Calculated properties

aluminum substituting for gallium at the 180-degree domain wall on (101̄0) in wurtzite GaN, zigzag IDB* wall, defect charge q = 0, A_wall = 99 Å² per defect; r²SCAN+rVV10; shortest bond of Al (at its best place at the wall) 1.87 Å; Bader charge of Al (at its best place at the wall) 2.50 e; shortest bond of Al (in its preferred domain) 1.89 Å; Bader charge of Al (in its preferred domain) 2.50 e
hydrogenated amorphous silicon, with 10% H (modelled as H12Si108), one HCl molecule, at one cell's bottleneck, in a ring of 16 Si atoms, centred 1.29 Å from the nearest atom of the undisturbed glass, closest contact H to H 1.34 Å; r²SCAN+rVV10 (remark: not checked against measurements; a learned potential made the glass; for the intact gas, which may also react with the glass); barrier to permeation (highest point of the easiest path through the glass, relative to the free gas) 1.88 eV; barrier to diffusion (highest point of the easiest path through the glass, relative to the lowest site) 1.85 eV; zero-point correction to the barrier to permeation 0.05 eV
CCC* → C2* + C* on Si-terminated TaSi₂(101̄2); harmonic transition-state theory on r²SCAN+rVV10//rev-vdW-DF2 (remark: the same calculation in rev-vdW-DF2 missed its lab check on barriers; the surface itself rearranges); log10 of the forward rate constant in s⁻¹ (200 °C) -7.8; log10 of the forward rate constant in s⁻¹ (300 °C) -4.1; log10 of the forward rate constant in s⁻¹ (400 °C) -1.6; log10 of the backward rate constant in s⁻¹ (300 °C, per site at unit coverages) 4.6
one Mn atom on free-standing monolayer 1T-PtSe2 with one Pt vacancy; HSE06+rVV10 on r²SCAN+rVV10 geometries (remark: the same calculation in r2SCAN+rVV10 missed its lab check; may not be converged; the atom pulls one of the sheet's from its place; a much deeper state that heals the lattice may be missing); binding energy (at its deepest site, against the free atom, positive if bound) 6.89 eV; energy relative to an adatom on the pristine sheet (at its deepest site) -5.14 eV
wurtzite-type CoO(0001) surface with a bridging OH coverage of 5.7 nm⁻² (model of the native oxide of Co), reaction O-H* + HfCl4 → O-HfCl3* + HCl at a full inhibitor layer of aniline (bound by aniline + OH* → C6H6N* + H2O; 3.6 per nm²), less one molecule per cell,, 10 Pa gas pressure, 1.40 nm² cell; transition-state theory on r²SCAN+rVV10 (remark: not checked against measurements; from a constrained structure, not a true saddle; the true top may be higher; with estimated vibrations); Arrhenius activation energy of the reaction from the adsorbed state (250 °C) 1.10 eV; log10 of the prefactor of the reaction from the adsorbed state in s⁻¹ (250 °C) 13.1; log10 of the rate constant of the reaction from the adsorbed state in s⁻¹ (250 °C) 2.6; log10 of the reaction probability per collision (250 °C) 0.0
adsorbed Ta(CH₃)₃Cl₂ species on the N-terminated (101̄1) facet of ε-phase TaN; rev-vdW-DF2 (remark: some starts fell apart, so it may be short-lived); shortest bond from adsorbate Ta to surface N 2.18 Å; shortest bond from adsorbate Ta to surface Ta 2.94 Å; shortest bond from adsorbate C to surface Ta 2.34 Å; shortest bond from adsorbate H to surface Ta 2.12 Å; shortest bond from adsorbate Cl to surface Ta 2.43 Å; longest Ta-C bond length within the adsorbate 2.30 Å
Si0.5Ge0.5(100), with OH on each dimer's Si and H on its Ge, on alternate sides of the row, after replacing 1.6 OH per nm² by Cl, 1.23 nm² supercell; r²SCAN+rVV10 (remark: from a provisional projection; one random arrangement of the alloy); mean ICOHP of the intact back bonds to Ge, Si before the modification (surface Si bonded to 1 Cl of the added atoms) -5.36 eV; mean ICOHP of the intact back bonds to Ge, Si after the modification (surface Si bonded to 1 Cl of the added atoms) -5.30 eV
alpha-aluminium oxide [R3̄c, #167], Ni at the Al position, ground-state configuration in each charge state; DFT-HSE06 (remark: the supercell may bias an open shell's anisotropy; not checked against measurements); change in formation energy at a hydrostatic volume change of -1.5% (charge 0) 31 meV; change in formation energy at a hydrostatic volume change of +1.5% (charge 0) -30 meV; change in formation energy at -2% biaxial strain in the (001) plane (charge 0) 57 meV; change in formation energy at +2% biaxial strain in the (001) plane (charge 0) -75 meV; change in formation energy at -1% strain under uniaxial stress along [100] in the most favourable orientation (charge 0) -15 meV; change in formation energy at +1% strain under uniaxial stress along [100] in the most favourable orientation (charge 0) -42 meV
NiAl (CsCl structure) Σ3 (111)[11̄0] STGB containing Cu substituted for Ni, 3.52 at/nm² of solute; DFT-r2SCAN; shortest Cu-Ni distance 2.35 Å; shortest Cu-Al distance 2.42 Å; Bader charge of the Cu solute -1.56 e; expansion normal to the boundary, relative to the clean one 0.03 Å
isolated system of one neutral argon atom and one neutral palladium atom, lowest-energy electronic solution found; scalar-relativistic r²SCAN; highest occupied orbital energy (0.6 Å apart) -3.37 eV; highest occupied orbital energy (0.7 Å apart) -3.70 eV; highest occupied orbital energy (0.8 Å apart) -5.19 eV; highest occupied orbital energy (0.9 Å apart) -5.89 eV; highest occupied orbital energy (1 Å apart) -6.29 eV; highest occupied orbital energy (1.1 Å apart) -6.48 eV
beta-trisilicon tetranitride, As at the Si position, charge -2, spin 1/2, about C1 symmetry, nucleus: Si with 4 N at 1.70 to 1.75 Å, 2.7 Å from the atom with the most spin; r²SCAN on HSE06 geometries (remark: this charge is never the stable one); net spin on the atom (in its Voronoi cell) 0.032 electrons
a free-standing (0001) film of 6 cation layers cut from layered hexagonal (P63/mmc) GaN, indexed on a 3.3 × 3.3 × 4.7 Å cell, bare; one-shot HSE06 on r²SCAN+rVV10 orbitals and geometries (remark: not checked against measurements; the k-mesh can miss a band edge); electron affinity (from the bulk band edge, mean of both faces) 2.84 eV